Computed values

crystal	system	functional	remark	length of the shortest adsorbate-to-surface Zr-N bond [angstrom]	length of the shortest adsorbate-to-surface N-Ga bond [angstrom]	largest Zr-N bond length change upon adsorption [angstrom]	largest Zr-C bond length change upon adsorption [angstrom]	largest C-N bond length change upon adsorption [angstrom]
ZrCp(NMe2)3 adsorbed on bare GaN(10-10)	coverage 0.55 per nm², intact	r2SCAN+rVV10	partly dissociated, with a bond stretched by over 18%	2.25	1.95	0.497	0.134	0.039